[r2SCAN] tetragonal GdZnAsO (space group P4/nmm, tetragonal): elastic tensor component C11 = 191 GPa, elastic tensor component C12 = 37.8 GPa, elastic tensor component C13 = 43.3 GPa, elastic tensor component C33 = 116 GPa, elastic tensor component C44 = 25.9 GPa, elastic tensor component C66 = 44.4 GPa